DFT results

| Crystal | Functional | Remark | Energy change upon incorporation by exchange with a surface atom [eV] |
|---|---|---|---|
| a single Co adatom on Ru(0001) with Pb in a quarter of its top layer | DFT-PBEsol | a lower site may have been missed; the adatom is metastable, as it's lower once it enters or rearranges the surface; the added element's arrangement is assumed | -2.009 |
| Zr monomer on Al(100) | r2SCAN+rVV10 | - | -1.699 |
| Mg monomer on Pt(100) | r2SCAN+rVV10 | - | 0.344 |
| a single Ni adatom on Rh(110) | DFT-PBEsol | - | 0.290 |
| Cr monomer on Au(100) | r2SCAN+rVV10 | - | -0.363 |
| a single Ta adatom on W(100) | r2SCAN+rVV10 | the slab's magnetism may be an artefact | -0.213 |
| Nb monomer on Pd(100) | DFT-PBEsol | the adatom is metastable, as it's lower once it enters or rearranges the surface | -1.191 |
| a single Sn adatom on Fe(100) | RPBE | - | 0.393 |
| Ge monomer on Cu(100) | r2SCAN+rVV10 | - | 0.406 |